Calculated properties

formula, system, method, remark, Bader charge on Ir in the ground state [e], "Bader charge on Ir in the core-hole state, including the charge of the hole [e]", max–min spread in initial-state Ir 4f7/2 chemical shifts among like atoms [eV]
bare Ir(111), "surface Ir atom (bonded to 9 Ir, and to Zn of the adsorbate; level with the adsorbate-free surface's top heavy atom; one of 3 alike) beside the adsorbed product of the step ZnEt* → Zn* + Et* (earlier: ZnEt2 dissociates at its bond to Et), coverage 0.98 per nm²", r²SCAN on r²SCAN+rVV10 geometries, the product may have lower forms, -0.17, -0.32, 0.05